α-cristobalite SiO2(101) with 4.9 single silanols per nm², O atom (in Cl2HfO; bonded to Hf; accepting an H bond from O) of the adsorbed product of the step O-HfCl3* + O → O-HfOCl2* + Cl (earlier: HfCl4 binds at O-H and loses Cl as HCl), coverage 0.61 per nm² / HSE06 ΔSCF on r2SCAN+rVV10 geometries (remark: not checked against measurements; the product may have lower forms; less sure, as electrons probably drifted into a level that the hole pulls down; about the mean of a spin-split line) / ΔBE(O 1s) vs. gas-phase H2O (reference O bonded to 2 H): -3.16 eV
N(CH3)2 adlayer on the Al/Co-terminated CoAl(110) surface, surface cell area 0.91 nm² / r2SCAN+rVV10//rev-vdW-DF2 (remark: not checked against measurements; the surface itself rearranges; at best metastable in rev-vdW-DF2; a forced packing, past saturation; the slab's lower magnetic state isn't used) / average formation energy ΔE_form per adsorbed species at 8.8 adsorbates/nm², with gaseous CH4, NH3 and H2 as references: 3.96 eV
Al atom adsorbed on Mo(321) at an Al precoverage of 5.4 nm⁻², surface cell area 1.11 nm² / rev-vdW-DF2 / net atoms-in-molecules (AIM) charge of the adsorbate: 0.38 e / ΔΦ (after minus before adsorption): -0.08 eV / maximum harmonic vibrational wavenumber of the adsorbate: 255 cm⁻¹
atomic F adsorbed on bare C54-TiSi2(001), adsorbate density 0.64 nm^-2 / RPBE (remark: not checked against measurements; the thin slab distorts; the surface is metastable, as it has a lower form) / adsorption energy, defined as E(adsorbate/surface) − E(surface) − E(free adsorbate): -5.40 eV / adsorption energy E_ads, with ½ E(F2) as the adsorbate reference: -4.42 eV